Simulation summary

Crystal & Space group & Case & Theory & Remark & Result \\
\hline
IF₃ & Cmc2₁ & pressure: 1 GPa & HSE06+D3(BJ) & - & calculated minimum direct energy gap 3.027 eV \\
BaPtTe & P6₃/mmc & - & DFT-LDA & doubtful: it includes the strain energy of another functional's geometry & ΔE_f -1.11 eV/atom \\
HfRuFe₄ & F4̄3m & - & PBEsol+SOC & - & mean density of states in a window of roughly ±0.2 eV centred on E_F 1.121 states/eV per atom; largest single-site spin moment (m_max) 2.206 μ_B; largest orbital moment magnitude on any atom 0.063 μ_B \\
NiAg₂Cu₃ & P2/m & - & optB86b-vdW & - & mean density of states in a window of roughly ±0.2 eV centred on E_F 0.429 states/eV per atom \\
NaLaLiInCl₆ & R3 & - & r2SCAN0+SOC & doubtful: the step to a band edge, which was taken from another method's bands, may not hold here & calculated E_gap 5.38 eV \\
CaSnF₆ & Fm3̄m & - & LDA (VWN) & - & calculated E_gap 5.55 eV \\
ScAgTe₂ & P3m1 & - & TPSS & - & mean atomic volume 29.3 Å³ per atom \\
RbKNaP & F-43m & - & DFT (PBEsol) & - & elastic constant C44 2.86 GPa; Poisson's ratio (Voigt–Reuss–Hill average) 0.393; longitudinal sound speed in the polycrystalline material 3.136 km s⁻¹ \\
SrFe2Sb2 & P-3m1 & - & PBEsol+SOC & - & total magnetic moment per atom 0.96 Bohr magnetons per atom \\
B2 CoGa & Pm-3m & - & AM05 & - & mean density of states in a window of roughly ±0.2 eV centred on E_F 0.721 states/eV per atom; average band velocity magnitude at E_F 2.656 10⁵ m/s \\
Sr₂LiSi & Amm2 & - & MACE-MPA-0 (machine-learned potential) & doubtful: it relaxed to a cell whose proportions differ from the given one's by over 8% & G_VRH 16.73 GPa; Hill-averaged Young's modulus 42.09 GPa; Poisson's ratio (Voigt–Reuss–Hill average) 0.258; longitudinal sound speed in the polycrystalline material 4.314 km s⁻¹; transverse elastic wave velocity in the polycrystal 2.464 km s⁻¹; Debye temperature from elastic constants 257.6 K \\
Nb6PtAg & Pm-3 & - & PET-OMAD-S (machine-learned potential) & - & G_VRH 61.45 GPa; Hill-averaged Young's modulus 165.5 GPa; elastic constant C11 312.3 GPa; elastic constant C12 113.6 GPa; elastic constant C44 44.09 GPa; Poisson's ratio (Voigt–Reuss–Hill average) 0.347 \\